With DFT-r2SCAN, we obtain for Cs5AgI4 in I4/mmm a me* of 0.53 m0.
Calculations on Be3ZnS2Se2 in R3m with DFT-PBEsol yield a me* of 0.37 m0.
Calculations on Ga2ScAsS3 in Cm with DFT-r2SCAN yield a me* of 0.41 m0.
With SCAN, we obtain for InGa2Al3Sb6 in Pmm2 a me* of 0.04 m0.
Calculations on ScGaTe3 in Cmc2_1 with r2SCAN+D3(BJ) yield a me* of 0.34 m0.
With DFT-r2SCAN, we obtain for ScYS3 in R3c a me* of 1.14 m0.
With TASK, we obtain for Rb5AuI4 in I4/mmm a me* of 0.69 m0.
Calculations on Cd2InPN4 in Pmn2_1 with WC (remark: doubtful: the gap is so narrow that the bands may be inverted) yield a me* of 0.18 m0.
With DFT-PBEsol, we obtain for YAgS2 in P2/m a me* of 0.57 m0.
Calculations on BiAlO2S in P4mm with DFT-r2SCAN yield a me* of 0.40 m0.
Calculations on Zn3SeTe2 in I-4m2 with GLLB-SC yield a me* of 0.11 m0.
With DFT-HSE06, we obtain for CdZn4O5 in I-4m2 a me* of 0.23 m0.
With DFT (LDA), we obtain for RbKAu4P2 in I-4 a me* of 0.10 m0.
With DFT-PBEsol, we obtain for NaAuHPS4 in P1 (remark: doubtful) a me* of 1.21 m0.
With GLLB-SC, we obtain for SrMg2SbBi in P3m1 a me* of 0.32 m0.
With DFT-PBEsol, we obtain for GaAl2P2Sb in I-4m2 a me* of 0.36 m0.
Calculations on RbNa2TeF in P4/mmm with HLE17 yield a me* of 0.32 m0.
With DFT-PBEsol, we obtain for LiBSe2 in I-42d a me* of 0.40 m0.
With HISS, we obtain for MgZnHg2S4 in I-42m a me* of 0.18 m0.
Calculations on Al3PAs2 in P63mc with DFT-PBEsol yield a me* of 0.37 m0.
With DFT-HSE06, we obtain for K2Ag2TiS4 in C222 a me* of 0.83 m0.
With MS1, we obtain for Ba3NF3 in P2_1/m a me* of 0.71 m0.
Calculations on Sr6SnO8 in Fm-3m with mBJ yield a me* of 0.54 m0.
With DFT-r2SCAN, we obtain for ZrTi2Pt3Si3 in P3m1 a me* of 0.51 m0.
With DFT-r2SCAN, we obtain for SrVO2 in C2/m (remark: doubtful) a me* of 0.87 m0.
Calculations on Na2InAsI6 in R3 with TASK yield a me* of 0.51 m0.
Calculations on SrZnGeS4 in I-4 with DFT (LDA) yield a me* of 0.55 m0.
Calculations on CsRbYInO4 in P2/m with DFT (LDA) yield a me* of 0.30 m0.
With rev-vdW-DF2, we obtain for RbCdCl3 in P63/mmc a me* of 0.40 m0.
Calculations on Mg2GeSiN4 in I-4 with DFT-r2SCAN yield a me* of 0.38 m0.
Calculations on Pb2Hg3Te5 in I-4m2 with DFT-PBEsol (remark: doubtful: the gap is so narrow that the bands may be inverted) yield a me* of 0.46 m0.
Calculations on AgInGeTe4 in I-4 with DFT-PBEsol (remark: doubtful) yield a me* of 0.11 m0.